compound & space group & case & functional & remark & result \\
\hline
Cu$_2$ZnSnSe$_3$S & Cm, No. 8 & with the lattice vectors of Cu$_2$CdSnSe$_3$S & r²SCAN & - & average nearest-neighbor distance 2.412 Å; mean distance d$_{avg}$ of the 4 nearest atoms from the Zn site 2.499 Å \\
Sn$_3$PO$_4$F$_3$ & P1, No. 1 & with the lattice vectors of Ge$_3$PO$_4$F$_3$ & PBEsol & - & average nearest-neighbor distance 1.846 Å; mean distance d$_{avg}$ of the 3 nearest atoms from the Sn site 2.172 Å \\
ordered Mg$_{0.75}$Hg$_{0.25}$Se & Cmmm, No. 65 & with the lattice vectors of Mg$_3$HgS$_4$ & r²SCAN & - & average nearest-neighbor distance 2.616 Å; mean distance d$_{avg}$ of the 6 nearest atoms from the Se site 2.651 Å \\
ordered Ga$_{0.25}$Al$_{0.75}$N & R3m, No. 160 & with the lattice vectors of InAl$_3$N$_4$ & r²SCAN & - & average nearest-neighbor distance 1.954 Å; mean distance d$_{avg}$ of the 4 nearest atoms from the Ga site 1.991 Å \\
Ti$_2$Se & P4/nmm, No. 129 & with the lattice vectors of Zr$_2$Se & r²SCAN & - & average nearest-neighbor distance 2.639 Å; mean distance d$_{avg}$ of the 10 nearest atoms from the Ti site 3.000 Å \\
Nb$_5$Zn & P$\bar{6}$2m, No. 189 & with the lattice vectors of Zr$_5$Zn & r²SCAN & - & average nearest-neighbor distance 3.097 Å; mean distance d$_{avg}$ of the 12 nearest atoms from the Nb site 3.134 Å \\
TiWSe$_2$Te$_2$ & P3m1, No. 156 & with the lattice vectors of NbWSe$_2$Te$_2$ & r2SCAN+rVV10 & - & average nearest-neighbor distance 2.612 Å; mean distance d$_{avg}$ of the 6 nearest atoms from the Ti site 2.649 Å \\
Fe$_3$GaAl$_2$ & P4/mmm, No. 123 & (001) plane strained biaxially by -3.6%, remaining dimensions unchanged & PBEsol & - & average nearest-neighbor distance 2.402 Å; minimum distance from Ga to its nearest neighbors 2.406 Å; distance from gallium to the furthest atom in its first coordination sphere 2.406 Å \\
HfZrP$_2$S$_2$ & Imm2, No. 44 & with the lattice vectors of HfZrAs$_2$S$_2$ & r²SCAN & - & average nearest-neighbor distance 2.514 Å; mean distance d$_{avg}$ of the 6 nearest atoms from the P site 2.734 Å \\
LaRuIrB$_2$ & I$\bar{4}$m2, No. 119 & with the lattice vectors of LaRuCoB$_2$ & r²SCAN & - & average nearest-neighbor distance 2.304 Å; mean distance d$_{avg}$ of the 4 nearest atoms from the Ir site 2.093 Å \\
GeSi2C3 & P3m1 & on the lattice of TiSi2C3 & r²SCAN & - & average nearest-neighbor distance 1.929 Å; mean distance d$_{avg}$ of the 4 nearest atoms from the Ge site 1.969 Å \\
Pb$_4$ZnSe$_2$Te$_3$ & R3m, No. 160 & with the lattice vectors of Pb$_4$CdSe$_2$Te$_3$ & HSE06 & - & average nearest-neighbor distance 2.982 Å; mean distance d$_{avg}$ of the 6 nearest atoms from the Zn site 2.966 Å \\
aluminum antimonide (AlSb) & - & shear strain of +1.5% between the [110] and [001] directions & HSE06 & - & average nearest-neighbor distance 2.664 Å; minimum distance from Al to its nearest neighbors 2.664 Å; distance from aluminum to the furthest atom in its first coordination sphere 2.679 Å \\
NaLiIn2Te4 & I-4 & +4.5% shear strain between [001] and [100] & r²SCAN & - & average nearest-neighbor distance 2.833 Å; minimum distance from In to its nearest neighbors 2.794 Å; distance from indium to the furthest atom in its first coordination sphere 2.825 Å \\
Pb$_2$Sn$_2$Se$_2$STe & Cm, No. 8 & (001) plane strained biaxially by +3%, remaining dimensions unchanged & HSE06 & doubtful: the cells may differ in a second way, such as a distortion that only some of them made, so their differences needn't come from the stated change & average nearest-neighbor distance 2.898 Å \\
TaW$_3$Mo$_4$ & Pmmm, No. 47 & (100) plane strained biaxially by +1.5%, remaining dimensions unchanged & r²SCAN & - & average nearest-neighbor distance 2.758 Å; minimum distance from W to its nearest neighbors 2.738 Å; distance from tungsten to the furthest atom in its first coordination sphere 2.786 Å \\